First-principles data

## H-passivated Si(110), one H per top Si, reaction Si-H* + HfCl4 → Si-HfCl3* + HCl (ligand exchange on a hydrogen-ended surface), surface supercell of 1.25 nm²
ωB97M-V//r2SCAN+rVV10 results
remark: not checked against measurements
adsorption energy before reaction (negative if bound): -0.46 eV
overall reaction energy, from separated reactants to separated products: 1.58 eV
reaction energy to the adsorbed product state, referenced to the separated reactants, before desorption: 1.37 eV
E<sub>des</sub> (product): 0.21 eV